Simulation summary

non-crystalline InGaZnO4, O atom (bonded to 2 In and 1 Ga; 3.77 Å from the defect) (the lower in coupling of 2 such) at interstitial H (charge +1; as a hydroxyl; nearest metals Ga at 2.3 Å, In at 2.7 Å, In at 2.8 Å, Ga at 2.8 Å and In at 3.0 Å) by r2SCAN (remark: such values missed their lab check; a learned potential made the glass) => quadrupole coupling C_Q of ¹⁷O 5.72 MHz, field-gradient asymmetry η 0.39